{"compound": "aminated m-HfO2(001) (3.8 μ-NH2 nm⁻², 3.8 μ-OH nm⁻²)", "system": "C atom (in C5HF6O2; bonded to O and 2 C; one of 2 alike) of reacted hexafluoroacetylacetone (enol) (split into C5HF6O2 (on Hf) and H (on O)), coverage 0.95 per nm²", "method": "r²SCAN on r²SCAN+rVV10 geometries", "remark": "the surface is metastable, as it has a lower form; other products may be lower; less sure, as electrons probably drifted into a level that the hole pulls down", "C Bader charge (core-hole state, incl. hole charge) [e]": -0.20, "Bader electron gain ΔN of the adsorbate in response to core ionization (overestimates the transferred charge)": 0.20}